Calculated properties

rev-vdW-DF2 gives S(Se)⁰ (next to 3 W) in WHfS2Se2 (P3m1) (24-atom cell) a density of states N(E) averaged over approximately E_F ± 0.4 eV of 0.194 states/eV per atom.
r²SCAN+rVV10 predicts that PdNiSi (P-62m) has a density of states N(E) averaged over approximately E_F ± 0.4 eV of 0.263 states/eV per atom.
r2SCAN gives Mn(Co) in CoAgCu (P3m1) (11.1% Mn) (remark: not the ground state) a density of states N(E) averaged over approximately E_F ± 0.4 eV of 0.495 states/eV per atom, a degree of spin polarisation around E_F of -54.49 %, a net spin magnetisation per cell of 18.39 μB and a maximum local spin moment of 3.800 μB.
PBEsol predicts that Va(Al)⁰ (site 4 of 5) in WMoAl10 (P312) (36-atom cell) has a density of states N(E) averaged over approximately E_F ± 0.4 eV of 0.280 states/eV per atom.